Simulation summary

r²SCAN predicts that BaCaGa₂Al₂ [P3̄m1] has a unscreened plasma energy of free electrons of 2.93 eV, a least unscreened plasma energy over polarisations of 2.20 eV, a lowest plasmon of 11.20 eV, a plasmonic quality −ε1/ε2 at 633 nm of 0.13, a sunlight absorbed by an opaque piece of 51 % and a daylight through a 10 nm film of 43 %.